MoCr₃O₈ in #65, at 6 GPa; PBE; magnetic moment 0.7 μ_B/atom
YMn₆Al₆ in #71; PBE; magnetic moment 0.0 μ_B/atom
CoCl2 in P-3m1, on the lattice of CoBr2; LDA; magnetic moment 1.0 μ_B/atom
Na₄Fe₃ZnF₁₂ in #229; PBE+U; magnetic moment 0.6 μ_B/atom